Computed values

| Crystal | Space group | Method | Remark | ω_max(Γ) [cm^-1] |
|---|---|---|---|---|
| Pb2CGe | P-4m2 | PBE | without LO-TO splitting | 413 |